Crystal & Space group & Case & Theory & Remark & ΔE_sub [eV] \\
\hline
beta-TaNO & P21/c & As substituting for N, 1 in 16 & PET-OMat-S (machine-learned potential) & - & 5.85 \\
A15 V3Ge & Pm-3n & Cu substituting for V, 1 in 24 & MACE-MPA-0 (machine-learned potential) & - & 0.90 \\
Zr₃GeN & Cmcm & Hf_Zr (14-fold site), on 1 of 18 sublattice sites & optB88-vdW & doubtful: it includes the strain energy of another functional's geometry & 0.09 \\
Ba₄PdP₂ & I4̄2d & Ir_Pd, on 1 of 4 sublattice sites & GGA-PBEsol & doubtful & 1.78 \\
MgCu₂GeTe₄ & I4̄2m & Pb_Cu, on 1 of 10 sublattice sites & r²SCAN+SOC & doubtful: it includes the strain energy of another functional's geometry & 0.95 \\
SrI2 & Pbca & Cl substituting for I (3-fold site), 1 in 16 & GAM & doubtful: it includes the strain energy of another functional's geometry & -0.89 \\
Ti₂Ir₂Co₂ZnIn & P4̄m2 & Sn_In, on 1 of 4 sublattice sites & mBEEF & doubtful: it includes the strain energy of another functional's geometry & -0.64 \\
NiAlGe & F4̄3m & Zn_Ni, on 1 of 8 sublattice sites & HSE & - & 1.68 \\
ilmenite-type MgSiO₃ & - & Fe_Si, on 1 of 14 sublattice sites & BEEF-vdW & doubtful: it includes the strain energy of another functional's geometry & 4.64 \\
In₄Au₃SnBi & P3m1 & Zn_In (site 4 of 4), on 1 of 16 sublattice sites & HSE & - & 0.19 \\
A15 Cr₃Si & - & Y_Cr, on 1 of 24 sublattice sites & HSE & - & 3.05 \\
VNb₂TaC₄ & R3̄m & Ge_C (next to 3 Nb and 3 Ta), on 1 of 16 sublattice sites & HSE & - & 4.33 \\
ScHfIrRh & F4̄3m & Ru_Rh, on 1 of 8 sublattice sites & r²SCAN+rVV10 & - & 0.32 \\
Y3Au7Ga4 & P-1 & Al substituting for Ga (5-fold site), 1 in 8 & GGA-PBEsol & - & -0.21 \\
Mg₄RhAg & P4/mmm & Zn_Ag, on 1 of 4 sublattice sites & HSE & doubtful: it includes the strain energy of another functional's geometry & 0.24 \\
Pt₅Se₆Te₄ & P3̄m1 & In_Pt (next to 3 Se and 3 Te), on 1 of 20 sublattice sites & PET-OMat-S (machine-learned potential) & doubtful: it includes the strain energy of another functional's geometry & 0.60 \\
Cu₂ZnSiS₄ & Pmn2₁ & Ga_Si, on 1 of 4 sublattice sites & MACE-MPA-0 (machine-learned potential) & - & 0.02 \\
Cu3Au-type CrPt₃ & - & Re_Cr, on 1 of 8 sublattice sites & GGA-PBEsol & doubtful & 0.90 \\
Sr₃AlO & Pm3̄m & Cl_O, on 1 of 8 sublattice sites & SCAN & doubtful: it includes the strain energy of another functional's geometry & 2.46 \\
Ti₂Ag & I4/mmm & Si_Ag, on 1 of 9 sublattice sites & BLYP & doubtful: it includes the strain energy of another functional's geometry & -0.10 \\
Ta4CuGa & P4/mcc & W substituting for Ta, 1 in 16 & optB86b-vdW & doubtful: it includes the strain energy of another functional's geometry & 0.52 \\
TaPtSe₂Te₂ & P3̄m1 & P_Se, on 1 of 8 sublattice sites & BEEF-vdW & - & 0.49 \\
MgZn₇S₅Se₃ & Cm & As_S (site 3 of 5), on 1 of 10 sublattice sites & GGA-PBEsol & - & 2.27 \\
PtSi₂ & Pnnm & Ir_Pt, on 1 of 8 sublattice sites & PET-OMAD-S (machine-learned potential) & - & -0.03 \\
Bi2Te3-type In2Te3 & R-3m & Al substituting for In, 1 in 14 & rVV10 & - & -0.12 \\
Zr4NiGe & I422 & Sn substituting for Ge, 1 in 4 & PET-OMat-S (machine-learned potential) & - & 1.18 \\
Sn₄Ge₂S₃Te₃ & Pm & Sb_Te (next to 6 Sn), on 1 of 6 sublattice sites & r²SCAN+SOC & - & 0.65 \\
HfSiO4 & I41/amd & Pb substituting for Hf, 1 in 6 & revTPSS & doubtful: it includes the strain energy of another functional's geometry & 8.79 \\
cubic perovskite CsSrF₃ & - & S_F, on 1 of 21 sublattice sites & HSE & - & 5.36 \\
CaFe₆Ge₆ & P6/mmm & Ru_Fe, on 1 of 18 sublattice sites & r²SCAN & doubtful: it includes the strain energy of another functional's geometry & -0.83 \\
galena (PbS) & Fm-3m & Au substituting for Pb, 1 in 16 & HSE & doubtful: it includes the strain energy of another functional's geometry & 2.28 \\
B2 CoSi & - & Au_Co, on 1 of 16 sublattice sites & SevenNet-0 (machine-learned potential) & - & 2.53 \\